Measurements on BaSiO3 (P212121) find a refractive index of 1.67. Measurements on BaSiO3 (amorphous) find a refractive index of 1.646 (at 589 nm).
Q: What does r2SCAN shifted to the HSE06 gap give for BaSiO<sub>3</sub> (barium metasilicate) (C2/c, monoclinic)?
A: The refractive index at 589 nm (along b) is 1.64, the refractive index at 589 nm (along a) is 1.64 and the refractive index at 589 nm (along c) is 1.66.

Q: What does r2SCAN+rVV10 shifted to the HSE06 gap give for Rb2CuBrCl3 (Aea2)?
A: The refractive index at 589 nm (along a) is 2.02, the refractive index at 589 nm (along b) is 2.02 and the refractive index at 589 nm (along c) is 1.87.

Task: estimate the r2SCAN+rVV10 shifted to the HSE06 gap result for Au2K3RbSb2 (No. 6).
Answer: refractive index at 589 nm (at 36° from a) 2.74, refractive index at 589 nm (along b) 3.73 and refractive index at 589 nm (at 52° from c) 3.96

Q: What does r2SCAN+U shifted to the HSE06 gap give for tetragonal spinel manganese orthotitanate?
A: The refractive index at 589 nm (across c) is 2.25 and the refractive index at 589 nm (along c) is 2.23.

Task: estimate the r2SCAN shifted to the HSE06 gap result for CsRb<sub>2</sub>ZnH<sub>5</sub> (cesium rubidium zinc hydride) (I4/mcm, tetragonal).
Answer: refractive index at 589 nm (across c) 1.74 and refractive index at 589 nm (along c) 1.77

Task: estimate the r2SCAN shifted to the HSE06 gap result for LiCaAs (Pnma).
Answer: refractive index at 589 nm (along a) 3.22, refractive index at 589 nm (along b) 3.16 and refractive index at 589 nm (along c) 3.17

Q: What does r2SCAN shifted to the HSE06 gap give for KAgZrF<sub>6</sub> (potassium silver zirconium fluoride) (P312, trigonal)?
A: The refractive index at 589 nm (across c) is 1.47 and the refractive index at 589 nm (along c) is 1.44.

Q: What does r2SCAN shifted to the HSE06 gap give for FrSr2Nb3O10 (P4/mmm)?
A: The refractive index at 589 nm (across c) is 2.09 and the refractive index at 589 nm (along c) is 2.13.

Q: What does r2SCAN+rVV10 shifted to the HSE06 gap give for Tl<sub>2</sub>MgCdBr<sub>6</sub> (thallium magnesium cadmium bromide) (R-3, rhombohedral)?
A: The refractive index at 589 nm (across c) is 2.14 and the refractive index at 589 nm (along c) is 2.10.

Q: What does r2SCAN+rVV10 shifted to the HSE06 gap give for Al<sub>2</sub>Se<sub>2</sub>BrCl (Cm, monoclinic)?
A: The refractive index at 589 nm (at 46° from c) is 2.04, the refractive index at 589 nm (at 18° from a) is 2.08 and the refractive index at 589 nm (along b) is 2.12.

Task: estimate the r2SCAN+rVV10 shifted to the HSE06 gap result for K<sub>3</sub>Pb<sub>2</sub>Cl<sub>8</sub> (potassium lead chloride) (P-1, triclinic).
Answer: refractive index at 589 nm (at 34° from c) 1.76, refractive index at 589 nm (at 39° from b) 1.79 and refractive index at 589 nm (at 53° from b) 1.85

Task: estimate the r2SCAN shifted to the HSE06 gap result for Ca3GaP3 (Cmce).
Answer: refractive index at 589 nm (along a) 3.40, refractive index at 589 nm (along b) 3.18 and refractive index at 589 nm (along c) 3.26

Q: What does r2SCAN+rVV10 shifted to the HSE06 gap give for Tl<sub>4</sub>CeTe<sub>4</sub> (thallium cerium telluride) (C2/m, monoclinic)?
A: The refractive index at 589 nm (at 19° from a) is 3.69, the refractive index at 589 nm (along b) is 3.99 and the refractive index at 589 nm (at 49° from c) is 3.93.

Task: estimate the r2SCAN shifted to the HSE06 gap result for Ce2ZrSe5 (Pnma).
Answer: refractive index at 589 nm (along a) 3.30, refractive index at 589 nm (along b) 3.44 and refractive index at 589 nm (along c) 3.31

Q: What does r2SCAN+U shifted to the HSE06 gap give for Fr2LiCoF6 (C2/m)?
A: The refractive index at 589 nm (at 28° from c) is 1.59, the refractive index at 589 nm (along b) is 1.60 and the refractive index at 589 nm (at 47° from a) is 1.62.

Q: What does r2SCAN shifted to the HSE06 gap give for PbPa2O7 (R-3m)?
A: The refractive index at 589 nm (across c) is 2.73 and the refractive index at 589 nm (along c) is 2.85.

Q: What does r2SCAN+rVV10 shifted to the HSE06 gap give for Rb<sub>2</sub>Sn<sub>3</sub>Br<sub>8</sub> (rubidium tin bromide) (C2/m, monoclinic)?
A: The refractive index at 589 nm (nearly perpendicular to the bc plane) is 2.10, the refractive index at 589 nm (along b) is 2.10 and the refractive index at 589 nm (at 7° from c) is 2.14.

Q: What does r2SCAN+rVV10 shifted to the HSE06 gap give for Tl<sub>2</sub>PbPaBr<sub>8</sub> (thallium lead protactinium bromide) (P2/m, monoclinic)?
A: The refractive index at 589 nm (at 36° from a) is 1.86, the refractive index at 589 nm (along b) is 1.94 and the refractive index at 589 nm (at 36° from c) is 2.02.

Task: estimate the r2SCAN+rVV10 shifted to the HSE06 gap result for CsYSnI<sub>6</sub> (cesium yttrium tin iodide) (P312, trigonal).
Answer: refractive index at 589 nm (across c) 2.22 and refractive index at 589 nm (along c) 2.12

Q: What does r2SCAN shifted to the HSE06 gap give for Ca<sub>3</sub>Sc<sub>2</sub>NpN<sub>6</sub> (calcium scandium neptunium nitride) (C2/m, monoclinic)?
A: The refractive index at 589 nm (perpendicular to the ab plane) is 2.63, the refractive index at 589 nm (along b) is 2.81 and the refractive index at 589 nm (along a) is 2.82.

Experimentally, Cs2Fe(SO4)2·6H2O (P21/c) has a refractive index of 1.509 (monoclinic, at 589 nm, greatest principal value).
Task: estimate the r2SCAN+U shifted to the HSE06 gap result for Tutton salt Cs<sub>2</sub>Fe(SO<sub>4</sub>)<sub>2</sub>·6H<sub>2</sub>O.
Answer: refractive index at 589 nm (at 31° from a) 1.54, refractive index at 589 nm (along b) 1.55 and refractive index at 589 nm (at 15° from c) 1.55

Task: estimate the r2SCAN+U shifted to the HSE06 gap result for NiV<sub>2</sub>O<sub>6</sub> (nickel(II) metavanadate) (P4<sub>2</sub>/mnm, tetragonal).
Answer: refractive index at 589 nm (across c) 4.00 and refractive index at 589 nm (along c) 3.88

Q: What does r2SCAN+rVV10 shifted to the HSE06 gap give for CsZnScSe<sub>3</sub> (cesium zinc scandium selenide) (Cmcm, orthorhombic)?
A: The refractive index at 589 nm (along a) is 2.65, the refractive index at 589 nm (along b) is 2.41 and the refractive index at 589 nm (along c) is 2.64.

Task: estimate the r2SCAN shifted to the HSE06 gap + SOC result for KTlUO<sub>4</sub> (potassium thallium uranium oxide) (I4mm, tetragonal).
Answer: refractive index at 589 nm (across c) 2.07 and refractive index at 589 nm (along c) 2.10

Task: estimate the r2SCAN+rVV10 shifted to the HSE06 gap result for KAuSe<sub>2</sub> (potassium gold selenide) (P4/mbm, tetragonal).
Answer: refractive index at 589 nm (across c) 3.05 and refractive index at 589 nm (along c) 4.48

Q: What does r2SCAN shifted to the HSE06 gap + SOC give for Tl<sub>5</sub>BiF<sub>8</sub> (thallium bismuth fluoride) (R-3m, rhombohedral)?
A: The refractive index at 589 nm (across c) is 1.87 and the refractive index at 589 nm (along c) is 1.88.

Task: estimate the r2SCAN+rVV10 shifted to the HSE06 gap result for Cs<sub>2</sub>Tm<sub>2</sub>HfTe<sub>6</sub> (cesium thulium hafnium telluride) (C2/m, monoclinic).
Answer: refractive index at 589 nm (perpendicular to the ab plane) 2.69, refractive index at 589 nm (along a) 3.44 and refractive index at 589 nm (along b) 3.49

Task: estimate the r2SCAN shifted to the HSE06 gap result for SrPa<sub>2</sub>N<sub>4</sub> (strontium protactinium nitride) (Cmcm, orthorhombic).
Answer: refractive index at 589 nm (along a) 2.90, refractive index at 589 nm (along b) 2.86 and refractive index at 589 nm (along c) 2.84

Q: What does r2SCAN+U+rVV10 shifted to the HSE06 gap give for InCrI<sub>6</sub> (indium chromium iodide) (C2, monoclinic)?
A: The refractive index at 589 nm (at 30° from c) is 2.70, the refractive index at 589 nm (at 29° from a) is 2.81 and the refractive index at 589 nm (at 27° from b) is 2.84.

Q: What does r2SCAN+rVV10 shifted to the HSE06 gap give for Cs<sub>3</sub>LaTm<sub>2</sub>Se<sub>6</sub> (cesium lanthanum thulium selenide) (C2/m, monoclinic)?
A: The refractive index at 589 nm (perpendicular to the ab plane) is 2.34, the refractive index at 589 nm (along b) is 2.43 and the refractive index at 589 nm (along a) is 2.44.

In experiments on BiI3 (R-3), the refractive index is 2.48 (single crystal, in the basal plane) and the refractive index is 2.26 (single crystal, along c).
Q: What does r2SCAN shifted to the HSE06 gap + SOC give for rhombohedral bismuth(III) iodide?
A: The refractive index at 589 nm (across c) is 3.80 and the refractive index at 589 nm (along c) is 3.41.

Task: estimate the r2SCAN+rVV10 shifted to the HSE06 gap result for AuAlTe2 (P-1).
Answer: refractive index at 589 nm (at 12° from a) 3.32, refractive index at 589 nm (at 10° from c) 3.66 and refractive index at 589 nm (nearly perpendicular to the ac plane) 4.12